First-principles data

Compound	Symmetry	Case	Theory	Remark	γ_surf [J m⁻²]
BaLa2S4	I-42d	(100) surface, another cut	r2SCAN	perhaps lowered by a distortion	0.71
In2SnSe	I-42d	(102) surface	r2SCAN	-	0.43
Cs₃SbS₃(100) slab	P2₁3	-	r2SCAN+rVV10	-	0.25
Y₂SeS₂(011) slab	Immm	-	r2SCAN+rVV10	-	0.55